Calculated properties

Compound, Symmetry, Theory, Average of the 6 shortest interatomic distances from the Cs site [Å]
Cs4TiVF10, #12, PBEsol, 2.912
CsAsH4, #5, PBEsol, 2.962